{"compound": "In-Ga-Zn oxide (amorphous, 1:3:6 metal atomic ratio)", "system": "10 O atoms (those within 4 Å of the defect) at an O vacancy holding one H (charge +1; as H on metal; the missing O was bonded to 2 Ga and 2 Zn; nearest metals Ga at 1.8 Å, Ga at 2.3 Å, Zn at 2.3 Å, Zn at 2.5 Å and Zn at 3.2 Å)", "method": "r2SCAN meta-GGA", "remark": "not checked against measurements; a learned potential made the glass; without the cell's charged background, about 0.2 eV higher per unit of positive charge", "mean O 1s binding energy shift in the initial-state approximation, relative to the same atoms without the defect [eV]": 0.03}
{"compound": "amorphous In-Ga-Zn oxide (In:Ga:Zn = 3:1:2)", "system": "14 non-hydroxyl O atoms (those within 4 Å of the defect) at interstitial H (charge +1; as a hydroxyl; nearest metals Ga at 2.7 Å, In at 2.8 Å, In at 2.8 Å, In at 2.8 Å and Zn at 2.9 Å)", "method": "r2SCAN meta-GGA", "remark": "not checked against measurements; a learned potential made the glass; includes a lasting rearrangement of the glass; without the cell's charged background, about 0.2 eV higher per unit of positive charge", "mean O 1s binding energy shift in the initial-state approximation, relative to the same atoms without the defect [eV]": -0.05}
{"compound": "single-layer WSe2 with an amorphous Al2O3 overlayer", "system": "model's 68 O atoms bonded to three Al in the amorphous Al2O3 in a stack", "method": "PBEsol on HSE06+D3(BJ) geometries", "remark": "atoms' shifts narrowly missed their lab check; one small model of the interface", "mean initial-state O 1s binding energy shift relative to the average in the amorphous Al2O3 interior [eV]": 0.08, "min ΔEB(O 1s, initial state) relative to the amorphous Al2O3 interior mean [eV]": -1.05, "maximum initial-state O 1s core-level shift relative to the mean line inside the amorphous Al2O3 [eV]": 1.23}
{"compound": "InGaZnO4 in the amorphous state", "system": "19 non-hydroxyl O atoms (those within 4 Å of the defect) at an O vacancy holding two H (charge +2; as one H on metal and a hydroxyl; the missing O was bonded to 2 Ga and 1 Zn; nearest metals Ga at 1.8 Å, Ga at 1.9 Å, Zn at 2.5 Å, Zn at 3.9 Å and Ga at 3.9 Å)", "method": "r2SCAN meta-GGA", "remark": "not checked against measurements; a learned potential made the glass; without the cell's charged background, about 0.2 eV higher per unit of positive charge", "mean O 1s binding energy shift in the initial-state approximation, relative to the same atoms without the defect [eV]": 0.08}
{"compound": "In-Ga-Zn oxide (amorphous, 2:2:1 metal atomic ratio)", "system": "13 non-hydroxyl O atoms (those within 4 Å of the defect) at interstitial H (charge +1; as a hydroxyl; nearest metals Ga at 2.3 Å, Ga at 2.5 Å, Zn at 2.6 Å, In at 2.7 Å and Zn at 3.2 Å)", "method": "r2SCAN meta-GGA", "remark": "not checked against measurements; a learned potential made the glass; without the cell's charged background, about 0.2 eV higher per unit of positive charge", "mean O 1s binding energy shift in the initial-state approximation, relative to the same atoms without the defect [eV]": 0.14}
{"compound": "amorphous InGaO_x (In/Ga = 3/1)", "system": "13 non-hydroxyl O atoms (those within 4 Å of the defect) at interstitial H (charge +1; as a hydroxyl; nearest metals In at 2.6 Å, In at 2.6 Å, Ga at 2.8 Å, In at 2.8 Å and In at 3.2 Å)", "method": "r2SCAN meta-GGA", "remark": "not checked against measurements; a learned potential made the glass; includes a lasting rearrangement of the glass; without the cell's charged background, about 0.2 eV higher per unit of positive charge", "mean O 1s binding energy shift in the initial-state approximation, relative to the same atoms without the defect [eV]": 0.06}
{"compound": "amorphous In-Ga-Zn oxide (In:Ga:Zn = 5:1:3)", "system": "11 O atoms (those within 4 Å of the defect) at an O vacancy (charge +2; the missing O was bonded to 3 In; nearest metals In at 2.1 Å, In at 2.4 Å, In at 2.5 Å, Ga at 3.1 Å and Zn at 3.5 Å)", "method": "r2SCAN meta-GGA", "remark": "not checked against measurements; a learned potential made the glass; without the cell's charged background, about 0.2 eV higher per unit of positive charge", "mean O 1s binding energy shift in the initial-state approximation, relative to the same atoms without the defect [eV]": 0.32}
{"compound": "a-Al2O3/a-InGaZnO4 stack", "system": "model's 10 O atoms bonded to four Al in the amorphous Al2O3 in a stack", "method": "PBEsol on HSE06 geometries", "remark": "atoms' shifts narrowly missed their lab check; one small model of the interface; the band offset between the layers probably has the wrong sign", "mean initial-state O 1s binding energy shift relative to the average in the amorphous InGaZnO4 interior [eV]": -0.58, "min ΔEB(O 1s, initial state) relative to the amorphous InGaZnO4 interior mean [eV]": -0.97, "maximum initial-state O 1s core-level shift relative to the mean line inside the amorphous InGaZnO4 [eV]": 0.25}